First-principles data

Q: What does harmonic transition-state theory on RPBE//rev-vdW-DF2 give for the reaction TiF* + H* → Ti* + HF* on Si/Ti-terminated C54-TiSi2(131) (axes a < b < c) (remark: only an estimate, as no saddle converged)?
A: The base-10 logarithm of the per-site forward rate constant in s⁻¹ at 200 °C and unit coverages is -6.6, the base-10 logarithm of the per-site forward rate constant in s⁻¹ at 300 °C and unit coverages is -3.0, the base-10 logarithm of the per-site forward rate constant in s⁻¹ at 400 °C and unit coverages is -0.6 and the log10 k_b (s⁻¹ per site, unit coverages) at 300 °C is 13.1.

Q: What does HSE06 give for orthorhombic YPdGe [Imm2] (r2SCAN cell and atomic positions, with b > c > a)?
A: The ballistic-limit conductance per cross-sectional area, current crossing the (001) plane is 0.216 ×10¹⁵ S/m², the ballistic-limit conductance per cross-sectional area, current crossing the (100) plane is 0.412 ×10¹⁵ S/m², the ballistic-limit conductance per cross-sectional area, current crossing the (010) plane is 0.201 ×10¹⁵ S/m², the ballistic-limit conductance per cross-sectional area, current crossing the (110) plane is 0.406 ×10¹⁵ S/m², the ballistic-limit conductance per cross-sectional area, current crossing the (101) plane is 0.373 ×10¹⁵ S/m² and the ballistic-limit conductance per cross-sectional area, current crossing the (011) plane is 0.218 ×10¹⁵ S/m².

Q: What does r2SCAN+rVV10 give for sub-stoichiometric tetragonal HfO₂ (P42/nmc) with 6.25% uncompensated vacancies on O sites (supercell of Hf₃₂O₆₀, σ_ij = 0 for all components) (remark: the tetragonal cell is distorted, and is tetragonal only on average)?
A: The mean Born charge of hafnium is 5.07 e and the mean Born charge of oxygen is -2.70 e.

Task: estimate the r2SCAN with HSE06 band edges result for Ti on Ca's site in CaF2 [Fm-3m] (remark: less sure for a partly filled d or f shell; the host's gap may be too narrow; this method missed its lab check).
Answer: (2+/+) level relative to the valence band maximum 3.77 eV, (2+/+) level's depth below the conduction band minimum 5.67 eV, (+/0) level relative to the valence band maximum 5.86 eV and donor ionization energy (+/0) 3.58 eV

Q: What does HSE06 give for H at an interstitial site near the interface between (0001)-oriented 4H-SiC and its Al₂O₃ overlayer (4.9 Å into the amorphous Al2O3 from interface 1, the Si face, (0001), of 4H-SiC against Al2O3, bonded to 1 O at charge +1, bonded to 2 Al at charge -1) (remark: one site in one model; a metastable level; its depth differs with its charge; this method missed its lab check; includes rebonding)?
A: The Franck–Condon level for 0 → -1 above the valence band top of 4H-SiC is 2.92 eV, the ionic relaxation energy in charge state -1 after a vertical transition from charge state 0 is 2.73 eV and the ΔQ (0/-1) is 9.4 amu^½ Å.

Q: What does binary-encounter-Bethe (BEB) theory on Hartree-Fock orbitals with an ωB97M-V threshold give for gaseous TiCl(OMe)2 (name: chlorodimethoxotitanium) (remark: not checked against measurements; Hartree-Fock's electronic state may differ from DFT's)?
A: The peak total electron-impact ionisation cross-section is 15.9 Å² and the electron energy at the ionization cross section maximum is 78 eV.

Task: estimate the r2SCAN+rVV10 result for a Cl atom (in Cl3HfMgO; bonded to Hf; accepting an H bond from O; one of 2 alike) of the adsorbed product of the step Mg-O-H* + HfCl4 → Mg-O-HfCl3* + HCl (earlier: MgCp2 binds at O-H and loses Cp as CpH, then H2O replaces the grafted group's Cp with OH, releasing CpH) on SiO₂(101) (α-cristobalite, single SiOH: 4.9 nm⁻²) (coverage = 0.61/nm2) (remark: the product may have lower forms).
Answer: Cl–Hf bond length 2.36 Å, H···acceptor distance of the hydrogen bond accepted from O 2.45 Å and vertical offset Δz from the highest non-H atom of the pre-adsorption surface 2.1 Å

Task: estimate the r2SCAN-D4//ωB97X-D3(BJ) result for the gas-phase dissociative ionization e⁻ + SnMe3Et → SnMe2Et + CH3⁺ + 2 e⁻ (remark: not checked against measurements).
Answer: thermodynamic threshold energy at 0 K 12.83 eV

Task: estimate the B2GP-PLYP-D3(BJ)//ωB97X-D3(BJ) result for gaseous Ta(NEt)H3 (name: (ethylimido)trihydridotantalum) (remark: not checked against measurements).
Answer: VIE 10.00 eV, adiabatic ionization energy 9.51 eV, vertical electron affinity 0.30 eV, adiabatic EA 0.55 eV and anion VDE 0.88 eV

Q: What does r2SCAN+rVV10 give for H-capped diamond(111) (one H on every first-layer C) with adsorbed SiH₄ (molecular adsorbate, areal density 1.14 nm⁻²)?
A: The d_min(Si_ads···H_surf), nonbonded is 3.22 Å and the maximum change in Si–H bond length upon adsorption is 0.002 Å.

Q: What does r2SCAN on HSE06 geometries give for Fe on Ti's site in anatase TiO2 [I41/amd] (charge 0, spin 2, about D2d symmetry, nucleus: O with 2 Ti at 1.91 to 1.95 Å and 1 Fe at 1.96 Å, 1.96 Å from the atom with the most spin, mean of 4 alike) (remark: in a test radical the isotropic part was over 25% off the all-electron value)?
A: The ¹⁷O A_iso is -15.2 MHz and the electron–nuclear dipolar coupling constant T for ¹⁷O (A∥ = A_iso + 2T) is -1.36 MHz.

Task: estimate the LAK on r2SCAN geometries result for 1.5×10²¹ cm⁻³ Te-doped Si₃Ge (P-4m2 host, Ge-site dopant fraction 12.5%) (periodically doped ordered alloy, neutral impurities, r2SCAN cell parameters from before doping, excluding SOC) (remark: not checked against measurements; the Fermi level is uncertain; the sampled k-points may miss some valleys).
Answer: Fermi level position with respect to the conduction band edge (E_F − E_c) 0.841 eV